First-principles data

rev-vdW-DF2 run on the reaction SiHF2* → SiHF* + F* on Si-terminated CoSi2(111) finished: length of the breaking F-Si bond in the transition state = 2.26 Å, magnitude of the imaginary frequency at the transition state in the rigid-slab approximation = 124 1/cm, transition-state net Bader charge of the adsorbate = -0.50 e, E_ZPE(TS) − E_ZPE(IS) = -0.03 eV
rev-vdW-DF2 run on the reaction SiFI* → SiI* + F* on Si-terminated NbSi2(10-12) (remark: the surface itself rearranges) finished: length of the breaking F-Si bond in the transition state = 2.23 Å, magnitude of the imaginary frequency at the transition state in the rigid-slab approximation = 161 1/cm, transition-state net Bader charge of the adsorbate = -0.73 e, E_ZPE(TS) − E_ZPE(IS) = -0.02 eV
rev-vdW-DF2 run on the reaction SiCl2F2* → SiCl2F* + F* on Si/Ti-terminated C54-TiSi2(131) (axes a < b < c) (remark: DFT didn't follow the whole path) finished: length of the breaking F-Si bond in the transition state = 1.66 Å, magnitude of the imaginary frequency at the transition state in the rigid-slab approximation = 153 1/cm, transition-state net Bader charge of the adsorbate = -0.23 e, E_ZPE(TS) − E_ZPE(IS) = -0.03 eV
rev-vdW-DF2 run on SiCl3F(a) → SiCl3(a) + F(a) on CoSi(100)-Co/Si (remark: DFT didn't follow the whole path) finished: length of the breaking F-Si bond in the transition state = 1.59 Å, magnitude of the imaginary frequency at the transition state in the rigid-slab approximation = 112 1/cm, transition-state net Bader charge of the adsorbate = -0.17 e, E_ZPE(TS) − E_ZPE(IS) = -0.03 eV
rev-vdW-DF2 run on SiHF* → SiH* + F* on the Mo/Si-terminated (110) surface of tetragonal MoSi2 finished: length of the breaking F-Si bond in the transition state = 2.30 Å, magnitude of the imaginary frequency at the transition state in the rigid-slab approximation = 196 1/cm, transition-state net Bader charge of the adsorbate = -0.75 e, E_ZPE(TS) − E_ZPE(IS) = -0.01 eV
rev-vdW-DF2 run on the reaction SiHF2* → SiHF* + F* on W(110) finished: length of the breaking F-Si bond in the transition state = 2.25 Å, magnitude of the imaginary frequency at the transition state in the rigid-slab approximation = 198 1/cm, transition-state net Bader charge of the adsorbate = -0.88 e, E_ZPE(TS) − E_ZPE(IS) = -0.03 eV
rev-vdW-DF2 run on *SiH2F → *SiH2 + *F on Mo5Si3(110) (Si-terminated) finished: length of the breaking F-Si bond in the transition state = 2.62 Å, magnitude of the imaginary frequency at the transition state in the rigid-slab approximation = 113 1/cm, transition-state net Bader charge of the adsorbate = -0.89 e, E_ZPE(TS) − E_ZPE(IS) = -0.05 eV
rev-vdW-DF2 run on elementary step SiH2F* → SiH2* + F* on the Ni-terminated (100) surface of δ-Ni2Si (axes b < a < c) finished: length of the breaking F-Si bond in the transition state = 2.20 Å, magnitude of the imaginary frequency at the transition state in the rigid-slab approximation = 177 1/cm, transition-state net Bader charge of the adsorbate = -0.35 e, E_ZPE(TS) − E_ZPE(IS) = -0.03 eV
rev-vdW-DF2 run on decomposition of SiF2* into SiF* and F* over Ni/Si-terminated NiSi(010) (lattice constants ordered b < a < c) finished: length of the breaking F-Si bond in the transition state = 1.73 Å, magnitude of the imaginary frequency at the transition state in the rigid-slab approximation = 74 1/cm, transition-state net Bader charge of the adsorbate = -0.15 e, E_ZPE(TS) − E_ZPE(IS) = -0.02 eV
rev-vdW-DF2 run on the reaction SiFI2* → SiI2* + F* on Si-terminated TaSi2(10-12) finished: length of the breaking F-Si bond in the transition state = 2.16 Å, magnitude of the imaginary frequency at the transition state in the rigid-slab approximation = 146 1/cm, transition-state net Bader charge of the adsorbate = -0.84 e, E_ZPE(TS) − E_ZPE(IS) = -0.03 eV
rev-vdW-DF2 run on decomposition of surface-bound SiF2 to surface-bound SiF and F on Mo(110) with 14.3 coadsorbed Si atoms per nm², slab area 1.12 × 10⁻¹⁴ cm² per cell (remark: the saddle has no imaginary mode on a rigid slab) finished: length of the breaking F-Si bond in the transition state = 2.08 Å, transition-state net Bader charge of the adsorbate = -0.49 e, E_ZPE(TS) − E_ZPE(IS) = -0.03 eV
rev-vdW-DF2 run on reaction of adsorbed SiF with adsorbed H to form adsorbed HF and adsorbed Si on Si-terminated PtSi(011) (indexed with b < a < c) finished: length of the breaking F-Si bond in the transition state = 2.10 Å, d(F–H) at the transition state for the incipient bond = 1.09 Å, magnitude of the imaginary frequency at the transition state in the rigid-slab approximation = 318 1/cm, transition-state net Bader charge of the adsorbate = 0.38 e, E_ZPE(TS) − E_ZPE(IS) = -0.09 eV